First-principles data

LiF(100) facet, top Li atom (originally bonded to 5 F) carrying 1 NMe2 (the surface has 1 F fewer), cell area 1.18 nm²
functional: r2SCAN+rVV10
Bader charge of the Li atom: 0.91 e
total Bader charge of the ligands: -0.89 e
outward displacement of the Li atom: 0.23 Å
length of the Li atom's shortest bond to the surface: 2.01 Å
number of the Li atom's remaining bonds to the surface: 4

ZB indium(III) arsenide, lithium at the indium position (Li_In)
functional: r2SCAN+rVV10
Bader charge of the Li atom (defect charge -2): 0.85 e

h-BN [P63/mmc], Li on B's site
functional: r2SCAN+rVV10
Bader charge of the Li atom (defect charge 0): 0.88 e
Bader charge of the Li atom (defect charge -1): 0.86 e
Bader charge of the Li atom (defect charge -2): 0.85 e